Calculated properties

1. Pd at an W site in a-WN, mean value over the sites sampled: RPBE on r2SCAN geometries (remark: not checked against measurements; a learned potential made the glass) formation energy of the substitutional atom, bulk Pd and W references 0.93 eV
2. a-In–Ga–Zn–O with cation ratio In:Ga:Zn = 5:1:3, O atom (bonded to 3 In and 1 Zn; 3.64 Å from the defect) at interstitial H (charge -1; as a hydroxyl; nearest metals Zn at 2.4 Å, In at 2.5 Å, In at 2.6 Å, In at 2.9 Å and In at 3.1 Å): HSE06 on r2SCAN geometries (remark: such values missed their lab check; a learned potential made the glass; it may ionize in a larger cell; metals trap two of the electrons, and in HSE06 such forms are almost never as stable as charge +1; includes a lasting rearrangement of the glass; the sign means little, as η is near 1) ¹⁷O C_Q -2.26 MHz
3. loss of Cl⁻ from ZrClBr2 on gas-phase electron attachment to leave neutral ZrBr2: PBE0-D3(BJ)//ωB97X-D3(BJ) (remark: not checked against measurements) E_th (thermochemical, 0 K) 1.67 eV
4. MoO2Cl2 adsorbed on the clean Mo(110) surface, non-dissociative adsorption, θ = 0.89 nm⁻²: r2SCAN+rVV10 (remark: partly dissociated, with a bond stretched by over 18%; at best metastable, as a reacted form is lower in r2SCAN+rVV10) E_def,surf 0.99 eV, deformation energy of the adsorbate 8.82 eV, interaction term of the adsorption energy, with adsorbate and surface in their deformed geometries -14.87 eV, non-local van der Waals contribution to the adsorption energy -0.72 eV, ΔE_ZPE on adsorption -0.02 eV, highest adsorbate harmonic frequency 593 cm-1